First-principles data

* Cu in Fm-3m, solute In on the (111) surface, unreconstructed, with the A step (close-packed, with a square microfacet), on the vicinal (557) surface with terraces 12.4 Å wide, one In per 7.6 Å of step, with In as an adatom on the terrace, in an fcc hollow: DFT-PBEsol (remark: not checked against measurements; on a coarse k-mesh) energy relative to the most stable adatom site on the terrace 0.02 eV